{"formula": "Ni₄SrO₈ (0001) surface", "sg": "R3̄m", "xc": "band alignment (HSE06, as a correction to r2SCAN+U)", "remark": "about 1.3 eV more on a face of like energy", "minimum carrier injection barrier from GaAs at the lowest-energy surface in HSE06 [eV]": -2.06}